DFT results

Q: What does r2SCAN with semicore states give for an O atom (bonded to 2 In and 1 Ga at 1.83 to 2.20 Å) in a-In–Ga–Zn–O with cation ratio In:Ga:Zn = 1:3:2 (defect-free quenched configuration #8) (remark: such values missed their lab check; a learned potential made the glass)?
A: The ¹⁷O quadrupolar coupling constant C_Q is 3.50 MHz.

Task: estimate the LAK on r2SCAN geometries result for an O atom (bonded to 1 In and 2 Ga at 1.86 to 2.19 Å) in a-In–Ga–Zn–O with cation ratio In:Ga:Zn = 2:1:3 (defect-free quenched configuration #5) (remark: such values missed their lab check; a learned potential made the glass).
Answer: ¹⁷O quadrupolar coupling constant C_Q 4.59 MHz

Task: estimate the DFT (r2SCAN) result for an O atom (bonded to 3 In and 1 Zn; to 2 In and 1 Zn without the defect; 2.75 Å from the defect) at an O vacancy with one H 3.7 Å away (charge +1; as H on metal; the missing O was bonded to 3 In and 1 Zn; the metals nearest to the vacant site are Zn at 1.6 Å, In at 2.1 Å, In at 2.6 Å, Zn at 3.0 Å and In at 3.0 Å) in amorphous In-Ga-Zn oxide (In:Ga:Zn = 5:1:3) (remark: such values missed their lab check; a learned potential made the glass).
Answer: ¹⁷O quadrupolar coupling constant C_Q -2.24 MHz and η_Q 0.17

Task: estimate the DFT (r2SCAN) result for an O atom (bonded to 3 In and 1 Ga; 3.91 Å from the defect) at an O vacancy (charge 0; the missing O was bonded to 2 In and 1 Ga; nearest metals Ga at 1.7 Å, In at 1.9 Å, In at 2.4 Å, In at 3.0 Å and Ga at 3.1 Å) in amorphous ternary oxide containing indium and gallium in a mole ratio of 2 to 1 (remark: such values missed their lab check; a learned potential made the glass).
Answer: ¹⁷O quadrupolar coupling constant C_Q 1.71 MHz and η_Q 0.67

Q: What does DFT (r2SCAN) give for an O atom (bonded to 2 In and 2 Zn; 3.96 Å from the defect) at an O vacancy holding one H (charge +1; as H on metal; the missing O was bonded to 5 Zn; nearest metals Zn at 1.9 Å, Zn at 2.0 Å, Zn at 2.1 Å, Zn at 2.4 Å and Zn at 2.5 Å) in amorphous ternary oxide containing indium and zinc in a mole ratio of 1 to 2 (remark: such values missed their lab check; a learned potential made the glass)?
A: The ¹⁷O quadrupolar coupling constant C_Q is 3.17 MHz and the η_Q is 0.44.

Task: estimate the LAK on r2SCAN geometries result for an O atom (bonded to 3 In and 1 Zn at 2.10 to 2.20 Å) in amorphous ternary oxide containing indium and zinc in a mole ratio of 5 to 1 (defect-free quenched configuration #6) (remark: such values missed their lab check; a learned potential made the glass; the sign means little, as η is near 1).
Answer: ¹⁷O quadrupolar coupling constant C_Q -1.25 MHz

Q: What does HSE06 on r2SCAN geometries give for an O atom (bonded to 1 Ga and 3 Zn; 3.25 Å from the defect) at an O vacancy holding one H (charge -1; as H on metal; the missing O was bonded to 4 Zn; nearest metals Zn at 1.7 Å, Zn at 2.0 Å, Zn at 2.3 Å, Zn at 2.7 Å and Zn at 3.3 Å) in amorphous ternary oxide containing gallium and zinc in a mole ratio of 1 to 2 (remark: such values missed their lab check; a learned potential made the glass; it may ionize in a larger cell; metals trap two of the electrons, and in HSE06 such forms are almost never as stable as charge +1; includes a lasting rearrangement of the glass)?
A: The ¹⁷O quadrupolar coupling constant C_Q is -3.46 MHz.

Q: What does HSE06 on r2SCAN geometries give for an O atom (bonded to 2 In and 1 Ga; 3.04 Å from the defect) at an O vacancy holding two H (charge 0; as two H on metals; the missing O was bonded to 2 In and 1 Ga; nearest metals Ga at 2.0 Å, In at 2.0 Å, In at 2.2 Å, Ga at 3.2 Å and Ga at 3.4 Å) in a-In–Ga–Zn–O with cation ratio In:Ga:Zn = 3:2:1 (remark: such values missed their lab check; a learned potential made the glass)?
A: The ¹⁷O quadrupolar coupling constant C_Q is 4.76 MHz.

Q: What does LAK on r2SCAN geometries give for an O atom (bonded to 3 Ga at 1.87 to 1.93 Å) (the highest in coupling of 3 such) in amorphous Ga₂O₃ (defect-free quenched configuration #8) (remark: such values missed their lab check; a learned potential made the glass)?
A: The ¹⁷O quadrupolar coupling constant C_Q is 5.40 MHz.

Q: What does HSE06 on r2SCAN geometries give for an O atom (bonded to 1 Ga and 2 Zn; 2.99 Å from the defect) at interstitial H (charge +1; as a hydroxyl; nearest metals Ga at 2.3 Å, Zn at 2.4 Å, Ga at 2.5 Å, Ga at 2.5 Å and Zn at 2.6 Å) in amorphous ternary oxide containing gallium and zinc in a mole ratio of 2 to 1 (remark: such values missed their lab check; a learned potential made the glass)?
A: The ¹⁷O quadrupolar coupling constant C_Q is 3.03 MHz.

Q: What does HSE06 on r2SCAN geometries give for an O atom (bonded to 2 In and 2 Ga; 2.74 Å from the defect) at an O vacancy (charge +2; the missing O was bonded to 1 In and 2 Ga; nearest metals Ga at 1.9 Å, Ga at 2.3 Å, In at 2.5 Å, In at 3.0 Å and Ga at 3.2 Å) in amorphous In-Ga-Zn oxide (In:Ga:Zn = 2:3:1) (remark: such values missed their lab check; a learned potential made the glass)?
A: The ¹⁷O quadrupolar coupling constant C_Q is -1.85 MHz.

Task: estimate the HSE06 on r2SCAN geometries result for an O atom (bonded to 3 In and 1 Ga; 3.20 Å from the defect) at an O vacancy holding one H (charge -1; as H on metal; the missing O was bonded to 2 In and 1 Ga; nearest metals Ga at 1.9 Å, In at 2.3 Å, In at 2.5 Å, In at 3.6 Å and Ga at 3.7 Å) in amorphous In-Ga oxide (In:Ga = 1:1) (remark: such values missed their lab check; a learned potential made the glass; it may ionize in a larger cell; metals trap two of the electrons, and in HSE06 such forms are almost never as stable as charge +1).
Answer: ¹⁷O quadrupolar coupling constant C_Q 1.48 MHz

Task: estimate the DFT (r2SCAN) result for an O atom (bonded to 3 In; 3.32 Å from the defect) at an O vacancy holding two H (charge +2; as one H on metal and a hydroxyl; the missing O was bonded to 2 In and 2 Ga; nearest metals Ga at 1.8 Å, In at 2.4 Å, Ga at 2.4 Å, In at 2.4 Å and Ga at 3.4 Å) in amorphous ternary oxide containing indium and gallium in a mole ratio of 3 to 1 (remark: such values missed their lab check; a learned potential made the glass; the sign means little, as η is near 1).
Answer: ¹⁷O quadrupolar coupling constant C_Q 3.84 MHz and η_Q 0.93

Q: What does LAK on r2SCAN geometries give for an O atom (bonded to 1 In, 1 Ga and 1 Zn at 1.82 to 2.17 Å) in a-In–Ga–Zn–O with cation ratio In:Ga:Zn = 3:1:1 (defect-free quenched configuration #6) (remark: such values missed their lab check; a learned potential made the glass)?
A: The ¹⁷O quadrupolar coupling constant C_Q is 4.42 MHz.

Q: What does DFT (r2SCAN) give for an O atom (bonded to 2 Ga and 1 Zn; 3.91 Å from the defect) at an O vacancy holding two H (charge 0; as two H on metals; the missing O was bonded to 3 Ga; nearest metals Ga at 1.7 Å, Ga at 1.9 Å, Ga at 2.3 Å, Ga at 3.3 Å and Ga at 3.4 Å) in amorphous Ga-Zn oxide (Ga:Zn = 5:1) (remark: such values missed their lab check; a learned potential made the glass)?
A: The ¹⁷O quadrupolar coupling constant C_Q is 6.21 MHz and the η_Q is 0.08.

Task: estimate the LAK on r2SCAN geometries result for an O atom (bonded to 3 Ga; 3.67 Å from the defect) at interstitial H (charge -1; as a hydroxyl; nearest metals Ga at 2.6 Å, In at 2.7 Å, Ga at 2.8 Å, Ga at 2.9 Å and Ga at 3.2 Å) in amorphous In-Ga oxide (In:Ga = 1:5) (remark: such values missed their lab check; a learned potential made the glass; metals trap two of the electrons, and in HSE06 such forms are almost never as stable as charge +1; includes a lasting rearrangement of the glass).
Answer: ¹⁷O quadrupolar coupling constant C_Q 4.07 MHz

Q: What does DFT (r2SCAN) give for an O atom (bonded to 3 Ga and 1 Zn; to 2 Ga and 1 Zn without the defect; 3.33 Å from the defect) at an O vacancy holding one H (charge +1; as H on metal; the missing O was bonded to 1 In, 1 Ga and 1 Zn; nearest metals Ga at 1.9 Å, In at 2.2 Å, Zn at 2.2 Å, Ga at 3.4 Å and Ga at 3.6 Å) in amorphous In-Ga-Zn oxide (In:Ga:Zn = 1:4:1) (remark: such values missed their lab check; a learned potential made the glass)?
A: The ¹⁷O quadrupolar coupling constant C_Q is -2.75 MHz and the η_Q is 0.45.

Task: estimate the LAK on r2SCAN geometries result for an O atom (bonded to 3 Ga at 1.83 to 2.13 Å) in amorphous ternary oxide containing indium and gallium in a mole ratio of 1 to 2 (defect-free quenched configuration #7) (remark: such values missed their lab check; a learned potential made the glass).
Answer: ¹⁷O quadrupolar coupling constant C_Q 5.26 MHz

Task: estimate the DFT (r2SCAN) result for an O atom (bonded to 4 In; 3.27 Å from the defect) at interstitial H (charge -1; as a hydroxyl; nearest metals Ga at 2.7 Å, Zn at 2.7 Å, In at 2.8 Å, In at 3.0 Å and In at 3.2 Å) in a-In–Ga–Zn–O with cation ratio In:Ga:Zn = 10:1:1 (remark: such values missed their lab check; a learned potential made the glass; it may ionize in a larger cell; metals trap two of the electrons, and in HSE06 such forms are almost never as stable as charge +1; includes a lasting rearrangement of the glass).
Answer: ¹⁷O quadrupolar coupling constant C_Q 2.53 MHz and η_Q 0.52

Task: estimate the DFT (r2SCAN) result for an O atom (bonded to 1 In, 1 Ga and 2 Zn; 2.84 Å from the defect) at an O vacancy (charge 0; the missing O was bonded to 1 Ga and 3 Zn; nearest metals Zn at 1.2 Å, Ga at 1.9 Å, Zn at 2.3 Å, Zn at 2.6 Å and Zn at 3.6 Å) in a-In–Ga–Zn–O with cation ratio In:Ga:Zn = 2:1:2 (remark: such values missed their lab check; a learned potential made the glass).
Answer: ¹⁷O quadrupolar coupling constant C_Q -2.73 MHz and η_Q 0.85

Q: What does r2SCAN with semicore states give for an O atom (bonded to 3 In and 1 Zn at 2.09 to 2.15 Å) in a-In–Ga–Zn–O with cation ratio In:Ga:Zn = 1:1:2 (defect-free quenched configuration #8) (remark: such values missed their lab check; a learned potential made the glass)?
A: The ¹⁷O quadrupolar coupling constant C_Q is 2.72 MHz.

Task: estimate the HSE06 on r2SCAN geometries result for an O atom (bonded to 2 In and 2 Zn; 3.66 Å from the defect) at an O vacancy with one H 2.3 Å away (charge -1; as H on metal; the missing O was bonded to 1 In and 3 Zn; the metals nearest to the vacant site are In at 1.9 Å, Zn at 2.0 Å, Zn at 2.2 Å, Zn at 2.2 Å and In at 3.0 Å) in amorphous In-Zn oxide (In:Zn = 1:1) (remark: such values missed their lab check; a learned potential made the glass; it may ionize in a larger cell; metals trap two of the electrons, and in HSE06 such forms are almost never as stable as charge +1).
Answer: ¹⁷O quadrupolar coupling constant C_Q 2.39 MHz

Q: What does DFT (r2SCAN) give for an O atom (bonded to 3 In and 1 Zn; 3.95 Å from the defect) at an O vacancy holding two H (charge 0; as two H on metals; the missing O was bonded to 1 In, 2 Ga and 1 Zn; nearest metals Ga at 1.7 Å, Zn at 1.8 Å, In at 2.2 Å, Ga at 3.1 Å and In at 3.7 Å) in a-In–Ga–Zn–O with cation ratio In:Ga:Zn = 2:1:1 (remark: such values missed their lab check; a learned potential made the glass)?
A: The ¹⁷O quadrupolar coupling constant C_Q is 2.62 MHz and the η_Q is 0.82.

Task: estimate the HSE06 on r2SCAN geometries result for an O atom (bonded to 2 In and 1 Ga; 2.62 Å from the defect) at an O vacancy with one H 3.9 Å away (charge -1; as H on metal; the missing O was bonded to 1 In, 2 Ga and 1 Zn; the metals nearest to the vacant site are Ga at 1.8 Å, In at 2.0 Å, In at 2.2 Å, Zn at 2.5 Å and In at 3.2 Å) in a-In–Ga–Zn–O with cation ratio In:Ga:Zn = 1:2:1 (remark: such values missed their lab check; a learned potential made the glass; the structure isn't a minimum in HSE06; metals trap two of the electrons, and in HSE06 such forms are almost never as stable as charge +1).
Answer: ¹⁷O quadrupolar coupling constant C_Q 4.89 MHz